r2SCAN ΔSCF on r2SCAN+rVV10 geometries predicts that an O atom (in C6H18N3O3Zr; bonded to 2 O; accepting an H bond from O) of the adsorbed product of the step O-Zr(NMe2)3* + O3 → O-Zr(NMe2)2(NMeCH2-OOOH)* (earlier: Zr(NMe2)4 binds at O-H and loses NMe2 as HNMe2) on (101) face of alpha-cristobalite SiO2 carrying 4.9 hydroxyls per square nanometre as single silanols (coverage 0.61 per nm²) (remark: not checked against measurements; the product may have lower forms; less sure, as electrons probably drifted into a level that the hole pulls down) has an O 1s core-level shift relative to O bonded to 2 O in gas-phase O3 of -6.80 eV and an O 1s CLS, final-state (screening) term, relative to O bonded to 2 O in gaseous O3 of -2.52 eV.
r2SCAN+rVV10 gives the etch step *RuO3 + *F → RuO3F(g) (the Ru is an adatom, and takes F from the terrace) on Ru(10-10) with its terrace covered by 4.4 F per nm² (0.92 nm² cell) (remark: its electronic state is in doubt; r2SCAN+rVV10's magnetism here may be an artefact; the saddle may be that of another motion) a q_Bader(F, reacting atom) at the TS of -0.63 e.
r2SCAN ΔSCF on HSE06 geometries gives a Si atom (bonded to 4 O at 1.60 to 1.64 Å; 7.4 Å from the defect's centre; 1.5 Å into the amorphous SiO2 from the other interface) at interstitial H (charge +1; 5.7 Å into the amorphous SiO2 from the interface) in a stack of amorphous HfO2 on amorphous SiO2 (remark: atoms' shifts narrowly missed their lab check; one small model of the interface; the frozen core made Si's shifts 12% too large in test molecules) a Si 2p CLS vs. mean BE inside defect-free a-SiO2 of 0.04 eV.
RPBE on r2SCAN+rVV10 geometries predicts that a shorted capacitor of wurtzite Al0.86Sc0.14N (0001) between V-ended VN(111) electrodes (8 cation planes thick, ordered alloy with zigzag chains of the rarer cation, rock-salt VN strained to fit the film, abrupt single-domain model) (remark: the same calculation in r2SCAN+rVV10 missed its lab check; includes any change in the interface's bonding) has a switching-induced shift of the electron injection barrier (P away from minus toward the electrode) of -0.88 eV.
LAK with a full core hole on r2SCAN geometries predicts that an O atom (neighbours Ga at 1.88 Å (which has 4 O), Zn at 1.99 Å (4 O), Zn at 2.00 Å (4 O), Zn at 2.08 Å (5 O)) in amorphous gallium-zinc oxide (1:5 Ga:Zn) (defect-free, quenched sample 5, 1 eV broadening, energy scale calibrated to ZnO's measured peak) (remark: such values missed their lab check; a learned potential made the glass) has a photon energy at which the O K-edge absorption cross section first reaches 0.25 Mb of 532.66 eV, a centre of gravity of the oxygen K-edge X-ray absorption spectrum over 528–548 eV of 538.67 eV, an energy position of peak 1 of 3 in the O K-edge X-ray absorption near-edge structure of 535.1 eV, an energy position of oxygen K-edge XANES peak 2 of 3 of 537.5 eV and an oxygen K-edge NEXAFS peak position (3rd peak out of 3) of 543.9 eV.
DD-PBE0 on HSE06 geometries gives Cu_Si in 3C-carborundum [F-43m] (3C polytype, charge -1, spin 1, about C3v symmetry, nucleus: Cu with 4 C at 1.99 to 2.02 Å, part of the defect and with the most spin) (remark: not checked against measurements) a ⁶³Cu NQCC (eQV_zz/h) of 73.2 MHz.
HSE06 predicts that the W_Hf-H_i complex in monoclinic hafnium(IV) oxide [P21/c] (net spin 1 μB at charge 0 and 2 μB at charge -1) has a configuration coordinate displacement ΔQ for the 0/-1 transition of 3.38 amu^½ Å and a maximum atomic displacement between charge states 0 and -1 of 0.29 Å.
r2SCAN+rVV10 gives the band of the antisymmetric N-C stretch of CH3 bonded to N (the highest in wavenumber of 3 such; one mode per cell) at the reacting site after the step Hf(NMe2)4 → Hf(NMe2)3* + NMe2* on AlN(10-10) (bare) (0.9 nm² cell) (remark: the product may have lower forms) a wave number (harmonic) of 1181 cm⁻¹.
r2SCAN-D4//PBE0-D3(BJ) predicts that the gas-phase reaction CH3CH2NCH2 → CH2NCH2 + CH3 (remark: not checked against measurements) has an enthalpy of reaction at 298 K of 281.6 kJ mol⁻¹.
PBEsol ΔSCF on r2SCAN+rVV10 geometries predicts that an O atom (bonded to C, and to Ti of the surface) of intact adsorbed HCOOH on chlorinated rutile TiO2(110), with 2.6 terminal Cl and 2.6 bridging Cl per nm² (coverage 0.87 per nm²) (remark: not checked against measurements) has an O 1s core-electron binding energy shift (ΔCEBE) relative to O bound to C in an isolated HCOOH molecule of -0.29 eV.
TASK on r2SCAN geometries gives 4H-SiC:In (P63mc, 0.781% of C sites, [In] = 3.8×10²⁰ cm⁻³) (periodic array of neutral dopants, site beside 4 Si (hexagonal), at the undoped r2SCAN lattice, site symmetry 3m, no spin-orbit coupling) (remark: not checked against measurements; another form is close in energy, and other methods may prefer it) a ratio of doped to undoped valence-band velocity, folding-corrected, at the level for one hole per dopant of 0.97, a spectral weight retained by the unfolded valence band at the level one hole per dopant would reach of 84 %, an In-projected weight of the valence band at the energy reached by one hole per dopant of 0.2 % and a pre-doping valence-band weight on the substituted host atom at the energy reached by one hole per dopant of 0.6 %.
HSE06 ΔSCF on r2SCAN+rVV10 geometries gives a C atom (in C9H21O3Ti; bonded to H, O and 2 C; one of 3 alike) of the adsorbed product of the step Si-H* + Ti(OiPr)4 → Si-Ti(OiPr)3* + iPrOH on Si0.5Ge0.5(100)-(2×1) with the dangling bond of every dimer atom saturated by one H (coverage 0.82 per nm²) (remark: its lab check passed, but had no case like this; one random arrangement of the alloy; the product may have lower forms) a C 1s core ionization energy (relative to the vacuum level of the surface with no adsorbate, calibrated using one experimental peak) of 291.39 eV.
LAK on r2SCAN geometries gives an H atom (neighbours Ga at 1.59 Å (which has 3 O), In at 2.32 Å (5 O); nearest O at 2.34 and 2.69 Å) at an O vacancy holding one H (charge +1; as H on metal; the missing O was bonded to 2 In, 1 Ga and 1 Zn; nearest metals Ga at 1.8 Å, Zn at 2.3 Å, In at 2.6 Å, In at 2.9 Å and In at 3.1 Å) in amorphous indium gallium zinc oxide with an atomic ratio of In:Ga:Zn = 3:1:1 (remark: such values missed their lab check, which had only other elements; a learned potential made the glass) a NQCC C_Q for ²H of 0.061 MHz and an EFG asymmetry parameter η of 0.23.
r2SCAN+rVV10//rev-vdW-DF2 predicts that the reaction H2* → 2 H* on Si-terminated PtSi(011) (axes b < a < c) precovered with 11.4 F per nm² (1.58 nm² cell) (remark: the same calculation in rev-vdW-DF2 missed its lab check on clean surfaces' barriers; the layer has a lower arrangement that the search missed; the surface itself rearranges; counts from the reactant's rearranged layer; the search may have missed a lower arrangement of the layer; may include a further rebuilding of the surface; the layer is metastable) has an apparent activation barrier, referenced to the gas-phase reactant of 1.25 eV.
rev-vdW-DF2 gives the reaction MoCp(CO)2(NO)* + O* → Mo(CO)2(NO)* + cyclo[CH(O)CHCHCHCH]* on Mo(321) precovered with 10.8 O per nm² (1.67 nm² cell) (remark: this method missed its lab check on clean surfaces' barriers; the surface itself rearranges; the layer rearranges into a higher form than its reference, and a lower one may exist; only an estimate, as no saddle converged; the clean surface's cell may differ in width; the clean surface's value is doubtful) a TS energy shift, covered minus clean surface, gas-referenced of 3.09 eV.
HISS predicts that interstitial H near the interface of amorphous Al2O3 on SnO(001) (0.2 Å into the SnO from interface 1, bonded to 1 O at charge +1, bonded to 1 Sn at charge -1, Fermi level at the VBM of SnO, against H2 molecules) (remark: one site in one model; not checked against measurements) has a formation energy, charge state +1 of -0.24 eV, a formation energy, charge state 0 of 1.69 eV and a formation energy, charge state -1 of 1.16 eV.
r2SCAN predicts that an In atom (bonded to 6 O at 2.16 to 2.31 Å) in amorphous indium-gallium oxide (2:1 In:Ga) (defect-free, quenched sample 8) (remark: such values missed their lab check, which had only other elements; a learned potential made the glass) has a quadrupole coupling constant C_Q of ¹¹⁵In of 215 MHz and an EFG asymmetry parameter η of 0.21.
r2SCAN with half a core hole gives an O atom (neighbours Ga at 1.86 Å (which has 4 O), Ga at 1.87 Å (4 O), Zn at 1.96 Å (4 O)) in amorphous gallium-zinc oxide (1:1 Ga:Zn) (defect-free, quenched sample 1, 1 eV broadening, energy scale calibrated to ZnO's measured peak) (remark: not checked against measurements; a learned potential made the glass) a peak photoabsorption cross section in the single-peaked O K-edge spectrum of 1.33 Mb.
rev-vdW-DF2 gives the transfer of one hydrogen atom from SiH2Cl2* to the surface, leaving SiHCl2*, on CoSi(100) (Co/Si-terminated, 3.4 preadsorbed CO/nm²) (1.17 nm² cell) (remark: not checked against measurements) a ΔE_rxn (species adsorbed separately) of 0.08 eV.
ωB97M-V/SMD//B3LYP-D4 predicts that the aqueous oxidation of the Si-Si bond of Si(SiH3)(OH)2-SiH3 (a cluster model of silicon) by HO2⁻ (no further explicit waters, etchant at 1 mol/L, multistep oxidation) (remark: this method missed its lab check; with so few waters the barrier may be far off) has a Gibbs free energy barrier at 25 °C (largest rise from the reactants or any preceding minimum) of 24.9 kJ mol⁻¹ and a lg(k/s⁻¹) per bond from Eyring theory at 25 °C and c(etchant) = 1 mol/L of 8.4.
optB88-vdW//rev-vdW-DF2 predicts that Al(CH3)Cp adsorbed on Al/Cu-terminated η2-CuAl(001) (axes b < c < a) (remark: the same calculation in rev-vdW-DF2 missed its lab check) has a formation energy referenced to solid Al and gas-phase CH4 and H2 of 5.12 eV.
r2SCAN gives an O atom (bonded to 1 Ga and 2 Zn; 3.15 Å from the defect) at an O vacancy holding one H (charge +1; as H on metal; the missing O was bonded to 2 Ga and 1 Zn; nearest metals Ga at 1.7 Å, Zn at 3.0 Å, Ga at 3.0 Å, Ga at 3.2 Å and Ga at 3.5 Å) in amorphous gallium-zinc oxide (2:1 Ga:Zn) (remark: such values missed their lab check; a learned potential made the glass; includes a lasting rearrangement of the glass) a ¹⁷O NMR quadrupolar coupling parameter C_Q of 5.71 MHz and an EFG asymmetry parameter η of 0.53.
harmonic transition-state theory on RPBE//rev-vdW-DF2 predicts that the reaction H2* → 2 H* on Si-terminated CoSi2(111) precovered with 9.9 Cl per nm² (1.12 nm² cell) (remark: the layer has a lower arrangement that the search missed; the barrier may be too high, as the path starts above the reactants' lowest state; the surface itself rearranges; counts from the reactant's rearranged layer; the top may be too high, as its layer is in a higher form than the reactant's; may include a further rebuilding of the surface; DFT didn't follow the whole path) has a log10 of the reactive sticking coefficient at 300 °C, neglecting site blocking by the layer of -19.5.
binary-encounter-Bethe (BEB) theory on G0W0 levels//ωB97X-D3(BJ) predicts that gaseous SiMe3(SH) (name: trimethyl(sulfanyl)silane) (remark: not checked against measurements) has a total electron-impact ionization cross section Q_ion(10 eV) of 0.102 Å², a total electron-impact ionization cross section Q_ion(12 eV) of 0.762 Å², a total electron-impact ionization cross section Q_ion(15 eV) of 2.66 Å², a total electron-impact ionization cross section Q_ion(20 eV) of 6.97 Å², a total electron-impact ionization cross section Q_ion(30 eV) of 12.7 Å² and a total electron-impact ionization cross section Q_ion(50 eV) of 16.9 Å².